bixbyite indium oxide, Sn incorporated on the In sublattice next to a native O interstitial (Sn(In)–O(i)), charge 0, spin 1/2, on the In site with 6 O at a mean 2.19 Å, about C1 symmetry, nucleus: In with 6 O at 2.11 to 2.22 Å, 2.11 Å from the atom with the most spin by HSE06 (remark: this charge is never the stable one; the isotropic part lacks core polarization) => Fermi contact hyperfine parameter a of ¹¹⁵In -76.1 MHz, ¹¹⁵In anisotropic HF coupling A_aniso (A∥ = A_iso + 2A_aniso) -2.21 MHz